First-principles data

| Compound | Space group | Functional | ΔE to next VB (same spin) [eV] |
|---|---|---|---|
| CaCoP2O7 | P21/c | r²SCAN+U | 0.00 |
| Fe5O7F3 | Pmn21 | r²SCAN+U | 0.06 |
| monoclinic Li<sub>4</sub>PtRuO<sub>6</sub> | No. 5 | r2SCAN meta-GGA | 0.56 |
| RuO2F | Pnna | r2SCAN meta-GGA | 0.00 |
| rhombohedral K<sub>6</sub>PuBr<sub>8</sub> | No. 148 | r²SCAN+rVV10 | 0.00 |
| Rb2CaVCl6 | Fm-3m | r²SCAN+U+rVV10 | 0.03 |
| MnVCl4 | Imma | r²SCAN+U | 0.00 |
| rhombohedral Li<sub>6</sub>IrO<sub>6</sub> | No. 148 | r2SCAN meta-GGA | 0.00 |